DFT results

PBEsol+DMFT gives Al4CuCo5 (space group P4/mmm) (at a pressure of 2.5 GPa) a largest long-lived d-shell local moment in the paramagnetic state of 0.358 μB, a largest unscreened (instantaneous) d-shell local moment of 1.417 μB and a mass enhancement factor of 1.581.

PBEsol+DMFT predicts that Mn2TiSe6 (space group P-3m1) has a largest long-lived d-shell local moment in the paramagnetic state of 2.985 μB and a largest unscreened (instantaneous) d-shell local moment of 3.255 μB.

PBEsol+DMFT predicts that Al2AgNi (space group Fm-3m) has a largest long-lived d-shell local moment in the paramagnetic state of 0.013 μB, a largest unscreened (instantaneous) d-shell local moment of 0.921 μB and a mass enhancement factor of 1.076.

PBEsol+DMFT gives AuRuSc2 (space group P4/mmm) a largest long-lived d-shell local moment in the paramagnetic state of 0.045 μB, a largest unscreened (instantaneous) d-shell local moment of 1.442 μB and a mass enhancement factor of 1.035.

PBEsol+DMFT predicts that Pt6Ti2B (space group Fm-3m) (same cell size and shape as Ti2Co6B) has a largest long-lived d-shell local moment in the paramagnetic state of 0.374 μB, a largest unscreened (instantaneous) d-shell local moment of 1.659 μB and a mass enhancement factor of 1.235.

PBEsol+DMFT gives CoCu3 (space group Pmmn) (remark: not the ground state) a largest long-lived d-shell local moment in the paramagnetic state of 1.112 μB, a largest unscreened (instantaneous) d-shell local moment of 1.624 μB and a mass enhancement factor of 3.126.

PBEsol+DMFT gives ZrRuFeSn (space group F-43m) a largest long-lived d-shell local moment in the paramagnetic state of 0.180 μB, a largest unscreened (instantaneous) d-shell local moment of 1.720 μB and a mass enhancement factor of 1.459.

PBEsol+DMFT predicts that MnCoLi2 (space group P4/mmm) has a largest long-lived d-shell local moment in the paramagnetic state of 3.197 μB and a largest unscreened (instantaneous) d-shell local moment of 3.407 μB.

PBEsol+DMFT gives CrB-type MnB ((010)-plane biaxial strain: +0.8%) a largest long-lived d-shell local moment in the paramagnetic state of 1.150 μB, a largest unscreened (instantaneous) d-shell local moment of 2.179 μB and a mass enhancement factor of 2.852.

PBEsol+DMFT predicts that Al4NiY2Ge2 (space group I4/mmm) has a largest long-lived d-shell local moment in the paramagnetic state of 0.032 μB, a largest unscreened (instantaneous) d-shell local moment of 0.954 μB and a mass enhancement factor of 1.013.

PBEsol+DMFT predicts that CrB (space group P63/mmc) has a largest long-lived d-shell local moment in the paramagnetic state of 0.344 μB, a largest unscreened (instantaneous) d-shell local moment of 1.933 μB and a mass enhancement factor of 1.395.

PBEsol+DMFT predicts that TiIr (space group P4/mmm) has a largest long-lived d-shell local moment in the paramagnetic state of 0.129 μB, a largest unscreened (instantaneous) d-shell local moment of 1.573 μB and a mass enhancement factor of 1.126.